Calculated properties

Compound & System & Theory & Remark & Initial-state O 1s binding-energy shift (relative to its element's mean in the defect-free film) [eV] & Initial-state O 1s binding-energy shift (relative to the same atom without the defect) [eV] \\
\hline
amorphous In-Ga-Zn oxide (In:Ga:Zn = 2:1:3) & O atom (bonded to 2 In and 1 Ga; 2.49 Å from the defect) at an O vacancy (charge +2; the missing O was bonded to 1 In, 1 Ga and 2 Zn; nearest metals Zn at 1.8 Å, In at 2.1 Å, Zn at 2.5 Å, Ga at 2.7 Å and Zn at 3.1 Å) & r²SCAN & not checked against measurements; a learned potential made the glass; includes a lasting rearrangement of the glass; without the cell's charged background, about 0.2 eV higher per unit of positive charge; with the core hole its sign may differ & 0.55 & 0.42 \\